formula, symmetry, system, functional, remark, result
MnO3Si(010) slab, C2/c, "top layer MnO2, then Mn", r2SCAN+U, -, surface energy 0.92 J/m²
ScSiTe3, P-31m, point defect v_Sc, r2SCAN+rVV10 with HSE06 band edges, further charges may be stable, transition level above valence band (-2/-3) 1.21 eV; transition level below conduction band (-2/-3) 0.03 eV
CuAl0.25Ga0.75S2, I-42d, random substitutional alloy, DFT (r2SCAN), -, mean nearest neighbour distances (Al–S) 2.27 Å; mean nearest neighbour distances (Ga–S) 2.29 Å
CoI12Sc7(11-20) slab, R-3, "top layer I, then I, I and Sc, from the bulk band edges", hybrid DFT (HSE06), -, electron affinity 3.89 eV
α-Al2O3, -, La_Al–v_Al pair, hybrid DFT (HSE06), La_Al–v_Al(-3) may not be converged; La_Al–v_Al can rearrange into a lower defect, net spin moment (charge -3) 0 μB
BiCaO5V(011) slab, Pbca, "top layer O, then O, CaV, O, O and BiO2", DFT (r2SCAN), -, surface energy 0.75 J/m²
Y3ScO6, R-3, "O vacancy, site 18f at 0.03 0.21 0.4", DD-RSH-CAM, further charges may be stable, zero phonon line (hole capture at charge +1) 4.15 eV; relaxation energy (hole capture at charge +1) 1.05 eV; mean phonon energy (hole capture at charge +1) 53 meV; lower bound on the Huang Rhys factor (hole capture at charge +1) 19.8; classical barrier to nonradiative capture (hole capture at charge +1) 2.27 eV; emission peak if radiative (hole capture at charge +1) 3.09 eV
Al2As4Ba2Ca, C2/m, "point defect O_As, site multiplicity 4, Wyckoff letter i, coordinates 0.47, 0, 0.25", hybrid DFT (HSE06), -, transition level above valence band (+1/0) 0.82 eV; transition level below conduction band (+1/0) 0.01 eV
BCaN3Sr2(100) slab, P4/mmm, "top layer a half-occupied layer of Sr2N, then CaBN2, from the bulk band edges", hybrid DFT (HSE06), "The ionisation energy lies outside the usual range, so it may be wrong", ionization potential 1.60 eV
orthorhombic NiSe2(110) slab, -, "top layer Se, then Se and 2 Ni", DFT (r2SCAN), -, outer atoms move out from slab middle (Se) -0.22 Å
gamma-Ca2GeO4(110) slab, -, "top layer GeO, then 2 O and O, from the bulk band edges", hybrid DFT (HSE06), -, electron affinity 1.97 eV
MgMnIn4Se8, R3m, "(01-12) surface, ending in MnInSe2 over 2 Se and, on the other side, ending in In over In2Se2", r2SCAN+rVV10, -, mean surface energy 0.66 J/m²; mean tensile surface stress averaged over directions 1.4 N/m
Al2O4Sr, P21, "point defect Si_Al, under growth conditions most conducive to the defect, on the 2a site at (0.22, 0.32, 0.71)", r2SCAN with HSE06 band edges, further charges may be stable, formation energy with Fermi level at valence band top (charge +1) -3.83 eV; formation energy with Fermi level at valence band top (charge -1) 7.88 eV
Cd0.5Mg0.5SiAs2, I-42d, random substitutional alloy, DFT (r2SCAN), -, mean nearest neighbour distances (Cd–As) 2.65 Å; mean nearest neighbour distances (Mg–As) 2.62 Å
Mg0.886Zn0.114Te, P63mc, random alloy, hybrid DFT (HSE06), -, computed band gap 3.17 eV
SrCrF6, C2/m, "(010) surface, ending in 2 F over SrCrF2", r2SCAN+U, -, surface energy 0.23 J/m²